Computed values

optB88-vdW//rev-vdW-DF2 predicts that BHN(C(CH3)(NCH3))(CH3)* → BN(C(CH3)(NCH3))(CH3)* + H* on the Ru(0001) surface (remark: not checked against measurements) has a reaction energy (each species adsorbed separately) of -0.07 eV. rev-vdW-DF2 predicts that Al(CH3)3F* → Al(CH3)2F* + CH3* on Al-terminated Al3Ta(110) (remark: this method puts whole depositions too far uphill) has a reaction energy (each species adsorbed separately) of -0.50 eV.